First-principles data

compound	space group	system	theory	remark	result	observed
Hg3P2	Pn-3m	-	PET-MAD-S 1.6 (machine-learned potential)	-	lowest optical phonon frequency at Γ (imaginary shown as negative) -116.1 cm⁻¹	-
CsCl-type silver monofluoride	-	+2% (001) biaxial strain, out-of-plane dimension fixed	DFT (PBEsol)	-	lowest optical phonon frequency at Γ (imaginary shown as negative) 122.1 cm⁻¹	-
Ni₂GeSi	#4	-	MACE-MPA-0 (machine-learned potential)	-	lowest optical phonon frequency at Γ (imaginary shown as negative) 113.0 cm⁻¹	-
orthorhombic ZnSiN2	Pna21	-0.75% uniaxial strain along [100]	DFT (PBEsol)	-	lowest optical phonon frequency at Γ (imaginary shown as negative) 140.8 cm⁻¹; orientationally averaged electronic relative permittivity ε_r,∞ 5.158; orientationally averaged refractive index in the long-wavelength limit 2.271	ZnSiN2 (Pna21): refractive index = 2.205 (film, at 676.4 nm, along c, TE max guided mode, assumed to be n_z)
V₂Ti₂HfN₅	#160	-	MACE-MPA-0 (machine-learned potential)	-	lowest optical phonon frequency at Γ (imaginary shown as negative) 87.35 cm⁻¹	-
AlSn₃N	#221	-	PET-OMat-S (machine-learned potential)	-	lowest optical phonon frequency at Γ (imaginary shown as negative) -198.1 cm⁻¹	-
AlBN₂	#156	at a pressure of 8 GPa	DFT (PBEsol)	-	lowest optical phonon frequency at Γ (imaginary shown as negative) 300.2 cm⁻¹; orientationally averaged electronic relative permittivity ε_r,∞ 4.903	-
MoSiC₂	#186	biaxial ε_∥ = +2%, (0001) plane	r²SCAN+D3(BJ)	-	lowest optical phonon frequency at Γ (imaginary shown as negative) 87.33 cm⁻¹	-
Mg₅S₃Te₂	#160	-	PET-OMat-S (machine-learned potential)	-	lowest optical phonon frequency at Γ (imaginary shown as negative) 28.31 cm⁻¹	-
CPb₉	#82	-	SevenNet-l3i5 (machine-learned potential)	doubtful: it relaxed to a cell whose proportions differ from the given one's by over 8%	lowest optical phonon frequency at Γ (imaginary shown as negative) 11.32 cm⁻¹	-
InSc₃YN₅	#8	-	PET-OMAD-S+D3(BJ) (machine-learned potential)	-	lowest optical phonon frequency at Γ (imaginary shown as negative) 136.2 cm⁻¹	-
CdZnSSe	P3m1	-	DFT (PBEsol)	-	lowest optical phonon frequency at Γ (imaginary shown as negative) 46.49 cm⁻¹	-
Pd₂LaSi₂	#139	-	PET-MAD-S 1.6 (machine-learned potential)	-	lowest optical phonon frequency at Γ (imaginary shown as negative) 101.8 cm⁻¹	-
YRbOTe	#25	-2.25% (001) biaxial strain, out-of-plane dimension fixed	PET-OMat-S+D3(BJ) (machine-learned potential)	-	lowest optical phonon frequency at Γ (imaginary shown as negative) 35.98 cm⁻¹	-
RuMo	#187	at a pressure of 7.5 GPa	PET-OMat-S (machine-learned potential)	-	lowest optical phonon frequency at Γ (imaginary shown as negative) 133.6 cm⁻¹	-
TiSi₄C₅	#160	-	SevenNet-l3i5+D3(BJ) (machine-learned potential)	-	lowest optical phonon frequency at Γ (imaginary shown as negative) 67.96 cm⁻¹	-